Calculated properties

We ran r2SCAN on orthorhombic TlAgSe (Pnma, orthorhombic) and found that its Pugh ratio (K/G) is 3.45, its longitudinal wave speed cL is 2.67 km/s, its transverse acoustic velocity is 1.22 km/s, its average speed of sound is 1.38 km/s, its θ_Debye is 141 K and its minimum lattice thermal conductivity is 0.34 W/(m K).
When langasite-type La3Ga5SnO14 is calculated with r2SCAN, the DOS effective mass md* of the conduction band is 0.42 mₑ, the effective conduction band density of states (300 K) is 6.9e+18 cm⁻³, the energy separation between the two lowest conduction bands is 1.24 eV, the effective hole mass is 4.5 mₑ, the m*_DOS,h is 7.5 mₑ and the effective density of states for holes at T = 300 K is 5.2e+20 cm⁻³.
We ran r2SCAN on orthorhombic Y3PdCu2 (Cmmm, orthorhombic) and found that its mean Bader effective charge QB of Y is 1.56 e, its mean Bader effective charge QB of Pd is -1.79 e and its mean Bader effective charge QB of Cu is -1.44 e.
When Rb2Sc2HfS6 (C2/m) is calculated with r²SCAN+rVV10 shifted to the HSE06 gap, the optical absorption edge at 1 μm⁻¹ (direct transitions only) is 3.42 eV, the theoretical absorption threshold measured from the band-gap energy is 0.82 eV, the optical absorption edge at 10 μm⁻¹ (direct transitions only) is 3.48 eV, the α_dir(589 nm) is 0.00 per μm and the photovoltaic efficiency limit of a 0.5 μm film from direct optical transitions is 1.2 %.
When monoclinic Cs2Na3TlO4 (P21/c, monoclinic) is calculated with r2SCAN, the atomic volume is 19.1 A^3/atom.
When hexagonal YMg2Cu9 (P63/mmc, hexagonal) is calculated with r2SCAN, the formation energy from the elements is -0.17 eV per atom.
When TaHI6 (P-1) is calculated with r²SCAN+rVV10, the average Bader volume of Ta is 14.3 Å³, the average Bader volume of H is 4.9 Å³ and the average Bader volume of I is 43.6 Å³.
When cubic WCo7 (Fm-3m, cubic) is calculated with r2SCAN, the local magnetic moment on W is -0.37 Bohr magnetons.